| Compound | Symmetry | Functional | Remark | Enthalpy of mixing ΔH_mix from the Cmcm end members BaYAgSSe2 and BaInAgSSe2 [meV per atom] |
|---|---|---|---|---|
| Ba2YInAg2S2Se4 | C2/m, monoclinic | MACE-MPA-0 (machine-learned potential) | doubtful: the cell and its end members may not have kept one structure | -7.297 |